Calculated properties

amorphous indium gallium zinc oxide with an atomic ratio of In:Ga:Zn = 4:1:1, In atom (bonded to 6 O; 3.95 Å from the defect) at interstitial H (charge -1; as H on metal; nearest metals Zn at 1.7 Å, In at 2.1 Å, Ga at 2.2 Å, In at 3.2 Å and In at 3.7 Å)
functional: LAK on r2SCAN geometries
remark: such values missed their lab check, which had only other elements; a learned potential made the glass; usually not the lowest form at this charge; includes a lasting rearrangement of the glass
nuclear quadrupole interaction constant C_Q(¹¹⁵In): -132 MHz

low-density amorphous structure of InGaZnO4 at 4.75 grams per cubic centimetre, In atom (bonded to 5 O; 3.74 Å from the defect) at an O vacancy holding two H (charge +2; as one H on metal and a hydroxyl; the missing O was bonded to 2 In, 1 Ga and 1 Zn; nearest metals Zn at 2.0 Å, Ga at 2.1 Å, In at 2.6 Å, In at 2.7 Å and Ga at 3.3 Å)
functional: r2SCAN meta-GGA
remark: such values missed their lab check, which had only other elements; a learned potential made the glass
nuclear quadrupole interaction constant C_Q(¹¹⁵In): 221 MHz
EFG tensor asymmetry: 0.84

amorphous indium gallium zinc oxide with an atomic ratio of In:Ga:Zn = 2:1:2, In atom (bonded to 5 O; to 6 O without the defect; 2.37 Å from the defect) at an O vacancy holding one H (charge +1; as H on metal; the missing O was bonded to 3 In and 1 Ga; nearest metals Ga at 1.8 Å, In at 2.4 Å, In at 2.5 Å, In at 2.5 Å and Ga at 3.6 Å)
functional: HSE06 on r2SCAN geometries
remark: such values missed their lab check, which had only other elements; a learned potential made the glass
nuclear quadrupole interaction constant C_Q(¹¹⁵In): 121 MHz

amorphous In-Ga oxide (In:Ga = 1:1), In atom (bonded to 5 O at 2.01 to 2.44 Å), defect-free, quenched sample 1
functional: HSE06 on r2SCAN geometries
remark: such values missed their lab check, which had only other elements; a learned potential made the glass
nuclear quadrupole interaction constant C_Q(¹¹⁵In): 186 MHz

amorphous In-Ga-Zn oxide (In:Ga:Zn = 2:2:1), In atom (bonded to 6 O at 2.13 to 2.33 Å), defect-free, quenched sample 1
functional: r2SCAN with semicore states
remark: such values missed their lab check, which had only other elements; a learned potential made the glass; the sign means little, as η is near 1
nuclear quadrupole interaction constant C_Q(¹¹⁵In): -163 MHz

amorphous In2O3 (a-In2O3), In atom (bonded to 6 O at 2.12 to 2.34 Å), quenched sample no. 3, free of defects
functional: LAK on r2SCAN geometries
remark: such values missed their lab check, which had only other elements; a learned potential made the glass
nuclear quadrupole interaction constant C_Q(¹¹⁵In): 185 MHz

amorphous indium gallium zinc oxide with an atomic ratio of In:Ga:Zn = 2:1:1, In atom (bonded to 5 O; to 6 O without the defect; 2.31 Å from the defect) at an O vacancy (charge 0; the missing O was bonded to 3 In; nearest metals In at 1.7 Å, In at 1.9 Å, In at 2.3 Å, In at 3.1 Å and Ga at 3.3 Å)
functional: r2SCAN meta-GGA
remark: such values missed their lab check, which had only other elements; a learned potential made the glass
nuclear quadrupole interaction constant C_Q(¹¹⁵In): 179 MHz
EFG tensor asymmetry: 0.33

amorphous indium gallium zinc oxide with an atomic ratio of In:Ga:Zn = 3:1:1, In atom (bonded to 5 O and 1 H; to 6 O without the defect; 2.17 Å from the defect) at an O vacancy holding one H (charge +1; as H on metal; the missing O was bonded to 2 In, 1 Ga and 1 Zn; nearest metals Ga at 1.9 Å, In at 2.4 Å, In at 2.5 Å, Zn at 2.6 Å and In at 3.4 Å)
functional: LAK on r2SCAN geometries
remark: such values missed their lab check, which had only other elements; a learned potential made the glass
nuclear quadrupole interaction constant C_Q(¹¹⁵In): 213 MHz